triclinic C12H11BrO4 (P-1) by HSE06 → calculated band gap Eg 2.77 eV
triclinic CaNaO9P3 (P-1) by HSE06 → calculated band gap Eg 7.53 eV
monoclinic LaO11Ta3Ti (C2) by HSE06 → calculated band gap Eg 4.58 eV
monoclinic C2O6PtRb2 (C2/m) by r2SCAN → calculated band gap Eg 1.70 eV
triclinic C8H14N4O (P-1) by HSE06 → calculated band gap Eg 4.11 eV
CoPd6Ag (P4/mmm) by r2SCAN → calculated band gap Eg 0.00 eV
monoclinic Au2Sn3Sr (C2/m) by r2SCAN → calculated band gap Eg 0.00 eV
tetragonal GaNiSrZn2 (P4/mmm) by r2SCAN → calculated band gap Eg 0.00 eV